Calculated properties

| formula | symmetry | case | theory | remark | result |
|---|---|---|---|---|---|
| ZnCdSeTe | R3m, #160 | under biaxial strain of +1.6% in the (0001) plane | PBE | without LO-TO splitting | highest optical phonon frequency at Γ 194 1/cm |
| Al4P3As | Amm2, #38 | uniaxial [010] strain of +2.4% | GFN1-xTB (tight binding) | - | strain-induced change in total energy 3.427 meV per atom; σ_uniaxial (tensile > 0) 2.077 GPa |